Computed values

Q: What does SCAN0 give for LiAg₂TaSe₄ (I4̄)?
A: The calculated energy gap is 2.86 eV.

Task: estimate the HSE06 result for Cd₆SnS₃Se₄ (Cm) (+2% (001) biaxial strain) (remark: doubtful).
Answer: calculated energy gap 0.42 eV

Task: estimate the LDA result for YRhH₆ (R3̄m).
Answer: calculated energy gap 0.83 eV

Q: What does MS-B86bl give for NpSi (P2₁/m)?
A: The calculated energy gap is 0.00 eV.

Task: estimate the HSE06 result for Ti₂SnPtS₈ (P3m1) (-2.4% (0001) biaxial strain).
Answer: calculated energy gap 0.80 eV

Task: estimate the HSE12s result for YRhC (P4₂/mmc).
Answer: calculated energy gap 0.00 eV

Q: What does HISS give for C₅H₄N₂O₃S₂ (P1̄) (pressure: 4 GPa)?
A: The calculated energy gap is 3.19 eV.

Task: estimate the PBEsol result for AgHgF3 (Pm-3m).
Answer: calculated energy gap 0.00 eV

Task: estimate the revTPSS result for Hg₃S₂Se (P6₃mc) (at the lattice parameters of Cd₃S₂Se).
Answer: calculated energy gap 0.00 eV

Task: estimate the HSE06 result for Na₂BeGeAs₂ (P3m1).
Answer: calculated energy gap 1.62 eV

Task: estimate the PBE0 result for CuBiO₂ (P2₁/m) (ε_biax = -2.25% in the (001) plane, all other strains zero) (remark: doubtful: the step to a band edge, which was taken from another method's bands, may not hold here).
Answer: calculated energy gap 2.37 eV

Q: What does BEEF-vdW give for EuNiPb₃ (I4mm)?
A: The calculated energy gap is 0.00 eV.

Q: What does TM give for SrMg₆Al₂ (P4/mmm)?
A: The calculated energy gap is 0.00 eV.

Task: estimate the r2SCAN+rVV10 result for Zr2TiS6 (P-31m).
Answer: calculated energy gap 0.79 eV

Q: What does HSE06 give for CsAsCl₆ (R3̄m)?
A: The calculated energy gap is 2.45 eV.

Q: What does LDA give for HfTaTeSSe₂ (C2/m)?
A: The calculated energy gap is 0.00 eV.